[r2SCAN0] MgTiS₃ (space group C2/c), lattice fixed to that of MgSiS₃: calculated bandgap energy = 3.2 eV
[r2SCAN-L] Ba₂Ru₂O₇ (space group Fd3̄m), lattice fixed to that of Ca₂Ru₂O₇: calculated bandgap energy = 0.0 eV
[r2SCAN+D3(BJ)] C₁₆H₁₁BrO (space group P2₁/c), at 3 gigapascals (remark: doubtful: the cell isn't fully relaxed): calculated bandgap energy = 1.8 eV
[hybrid DFT (HSE06)] ordered AgCd₀.₅Hg₁.₅GaS₄ (space group P1), at 8 gigapascals: calculated bandgap energy = 1.9 eV
[DFT (r2SCAN)] Hf₂ZnAl (space group Pmmm): calculated bandgap energy = 0.0 eV
[MVS] chromium(III) nitride (space group I4/mmm), +2% biaxial strain parallel to (110), zero out-of-plane strain: calculated bandgap energy = 0.0 eV
[ωB97X] RbCuF6 (space group R-3m): calculated bandgap energy = 7.6 eV
[hybrid DFT (HSE06)] PbTi₄O₉ (space group C2), lattice fixed to that of PbGe₄O₉: calculated bandgap energy = 4.3 eV
[DFT-PBEsol] Ni₅AuAgIn₅ (space group Cm): calculated bandgap energy = 0.0 eV
[hybrid DFT (HSE06)] Co₅NiCu (space group I4mm): calculated bandgap energy = 0.0 eV
[PBEsol+D3] Ba₃SiS₄O (space group R3m), at 1.5 gigapascals: calculated bandgap energy = 2.8 eV
[vdW-DF-cx] TiNbN₂ (space group P4/mmm), +1.6% biaxial strain parallel to (001), zero out-of-plane strain: calculated bandgap energy = 0.0 eV
[HSE06+D3(BJ)] VSb3Te8 (space group R-3m): calculated bandgap energy = 0.0 eV
[mTASK] GeC₂N₂Se₂ (space group P1̄): calculated bandgap energy = 2.7 eV
[hybrid DFT (HSE06)] ordered RbTe₀.₅Se₀.₅S₂ (space group P1), +2.4% [001] uniaxial strain: calculated bandgap energy = 2.1 eV
[HSE06+D3(BJ)] AsS₂ (space group P4₂nm): calculated bandgap energy = 0.0 eV